First-principles data

A neutral Sn vacancy in CdAl2SnO6 [R3] (40-atom cell) was studied in PBEsol+SOC, where its net spin moment of the cell equals 3.998 μB, its largest spin moment on one atom equals 0.481 μB and its largest orbital moment on one atom, in size equals 0.005 μB.

Within DFT (LDA), monoclinic Ag2NiAlTe4 [C2] is found to have a density of states within about 0.4 eV of the Fermi level of 0.653 states/eV per atom.

tetragonal MnRh5Cu2 [I4/mmm] was studied in hybrid DFT (HSE06), where its density of states within about 0.4 eV of the Fermi level equals 0.703 states/eV per atom, its spin polarisation near the Fermi level equals 26.21 % and its largest spin moment on one atom equals 4.206 μB.

orthorhombic LaPt2Ge(100) [Pnma] (11.4 Å film) was studied in DFT-PBEsol, where its work function equals 4.68 eV.